Compound & Space group & Case & measured & Method & Remark & Result \\
\hline
hexagonal ReTaGe & P-62m & - & - & PBEsol & - & density of states within about 0.2 eV of the Fermi level 0.538 states/eV per atom \\
rhombohedral cesium hexafluorouranate(V) (CsUF6) & R-3 & - & - & revM06 & - & largest spin moment on one atom 1.068 μB \\
hexagonal CoMnSi & P-62m & - & CoMnSi (TiNiSi type, Pnma): ordered moment 2.6 μB (for Mn) & OFR2 & - & density of states within about 0.2 eV of the Fermi level 0.593 states/eV per atom; spin polarisation near the Fermi level -13.27 %; largest spin moment on one atom 3.005 μB \\
tetragonal Al3ZnNi4La2 & P-4m2 & - & - & r2SCAN & - & calculated band gap 0.0 eV \\
orthorhombic AlPtYGe & Cmcm & ε_biax = -1.5% in the (001) plane & - & r2SCAN & - & volume 19 Å³ per atom \\
trigonal Mg5HgSe4Te2 & P3m1 & - & - & PBEsol & - & lattice constant a 4.354 Å; lattice constant c 21.08 Å; density 4.286 g/cm³; mean distance to the nearest neighbour 2.611 Å \\
orthorhombic C2N2O & Cmce & - & - & rVV10 & - & lowest optical phonon at the zone centre (negative if imaginary) -52.81 cm⁻¹ \\
orthorhombic Bi3Pd8Sr4Sb & Fmm2 & - & - & HSE06 & - & density of states within about 0.4 eV of the Fermi level 0.317 states/eV per atom \\
In2SeS & - & freestanding sheet & - & PBEsol & doubtful & electron affinity 4.4 eV \\
orthorhombic Bi4AuPd5 & Immm & pressure: 2 GPa & - & PET-OMat-S (machine-learned potential) & - & volume 21 Å³ per atom \\
orthorhombic GaMo & Pnma & - & - & r2SCAN-L & - & density of states within about 0.2 eV of the Fermi level 1.049 states/eV per atom; energy relative to the I41/amd structure -0.350 meV/atom \\
orthorhombic mercury(II) chloride (HgCl2) & Pnma & - & band gap 4.4 eV & r2SCAN+D3(BJ) & - & calculated smallest direct gap 3.161 eV \\